Computed values

At the TASK level, an O vacancy near the amorphous SiO2/β-Ga2O3(-201) interface (1.0 Å into the β-Ga2O3 from interface 1, at a site bonded to 3 Ga + 1 Si) (remark: one site in one model; not converged with the cell's size; the same calculation in HSE06 missed its lab check) shows a (+2/0) charge transition level above the VBM of β-Ga2O3 of 3.08 eV. According to TASK, Mg on Ga's site near the interface of amorphous Al2O3 on β-Ga2O3(-201) (2.2 Å into the β-Ga2O3 from interface 1) (remark: one site in one model; the same calculation in HSE06 missed its lab check) has a (0/-1) charge transition level above the VBM of β-Ga2O3 of 0.07 eV.